Q: What does GGA-PBEsol give for a neutral selenium antisite on the tin site (site 2 of 2) in monoclinic Pb$_3$Sn$_2$SeTe$_4$ [Cm, no. 8] (30 atoms per supercell)?
A: The calculated HOMO-LUMO gap is 0.079 eV.

Task: estimate the HSE result for a (100) slab of tetragonal Y$_3$PSb$_2$ [I4/mmm, no. 139] (film thickness 8.4 Å).
Answer: N(E) within ~0.2 eV of E$_F$ 0.132 states/eV per atom